DFT-r2SCAN run on Ca6TiO8 (Fm-3m) finished: surface oxygen vacancy formation energy = 6.18 eV